First-principles data

Task: estimate the DFT-r2SCAN result for a (100) slab of rammelsbergite (As2Ni) in Pnnm, orthorhombic (11.7 Å thick film) (remark: doubtful: it includes the strain energy of another functional's geometry).
Answer: surface energy 1.33 J/m²

Q: What does r2SCAN+rVV10 give for the O_i× defect in intermetallic FeNi in R-3m, rhombohedral (32 atoms per supercell) (remark: doubtful)?
A: The net spin moment of the cell is 54.95 μB.

Q: What does WC give for a (10-10) slab of HfZr2N3 (hafnium zirconium nitride) in P-3m1, trigonal (8.4 Å thick film)?
A: The density of states within about 0.2 eV of the Fermi level is 0.491 states/eV per atom.

Task: estimate the DFT-r2SCAN result for intermetallic Ru2Rh(001) in C2/c, monoclinic (6.4 Å thick film).
Answer: work function 5.10 eV

Task: estimate the DFT (LDA) result for an ultrathin sheet of F2O2W.
Answer: ionization potential 9.04 eV

Task: estimate the r2SCAN+rVV10 result for the Te_S defect (site 3 of 4) in NbMoS4 (niobium molybdenum sulfide) in Cm, monoclinic (site fraction 1/24).
Answer: density of states within about 0.4 eV of the Fermi level 0.477 states/eV per atom

Task: estimate the PET-MAD-S 1.6 (machine-learned potential) result for Br5IRb6 in C2/m, monoclinic.
Answer: volume 36.9 Å³ per atom

Task: estimate the revTPSS result for BaO6PrSbSr in F-43m, cubic.
Answer: net magnetic moment 0.20 μB per atom